First-principles data

## TiN (Pm-3m)
DFT-LDA results
net magnetization: 0.00 Bohr magnetons per atom

## 2H-metallic silver, shear strain of +4.5% between the [0001] and [11-20] directions
PET-OMat-S (machine-learned potential) results
E_strain: 2.625 meV atom⁻¹
τ: 1.064 GPa

## ordered In0.4Al0.6As0.6P0.4 (R3m, #160), +0.5% equibiaxial strain in (0001)
HSE results
computed energy band gap: 2.15 eV

## Sn2GePb5 (Pm, #6)
HLE17 results
N(E) within ~0.2 eV of EF: 0.212 states/eV per atom

## Zn5CuPd2 (I4/mmm, #139)
GGA-PBEsol results
ΔHf: -0.33 eV atom⁻¹

## ScLiTe2 (R-3m, #166)
GGA-PBEsol results
electron effective mass m*: 0.46 m_e

## CrCaF6 (R-3m, #166), same cell size and shape as SrCrF6
r²SCAN results
net magnetization: 0.25 Bohr magnetons per atom

## AlZnNi (Imma, #74)
GGA-PBEsol results
N(E) within ~0.2 eV of EF: 0.363 states/eV per atom
G_VRH: 64.10 GPa
isotropic Young's modulus in the Voigt–Reuss–Hill (VRH) scheme: 163.2 GPa
Voigt-Reuss-Hill Poisson ratio ν_VRH: 0.273
polycrystalline longitudinal sound velocity: 5.988 km/s
aggregate shear-wave velocity VS: 3.346 km/s

## Ca2Cu3Sn (R-3m)
SevenNet-l3i5 (machine-learned potential) results
lowest q = 0 optical phonon frequency ν_opt (minus sign if imaginary): 61.92 cm⁻¹

## CdSc2O4 (R3m, #160), same cell size and shape as Sc2ZnO4
HSE results
computed lowest direct bandgap: 4.030 eV

## GaInAsN (P3m1)
GGA-PBEsol results
incompressibility: 82 GPa

## InNa2SbIBr5 (P1, #1)
GGA-PBEsol results
ΔHf: -1.07 eV atom⁻¹

## Zn3LiRbO4 (Cm, #8)
DFT-LDA results
electron effective mass m*: 0.27 m_e

## CGe3Si (Imm2)
GGA-PBEsol results
ΔHf: 0.44 eV atom⁻¹

## ZrBi2SrO6 (R3, #146)
SevenNet-0 (machine-learned potential) results
ΔHf: -2.21 eV atom⁻¹

## PtLiZn (I4mm)
r2SCAN-L results
N(E) within ~0.2 eV of EF: 0.370 states/eV per atom
mean Fermi velocity ⟨vF⟩: 6.239 10⁵ m/s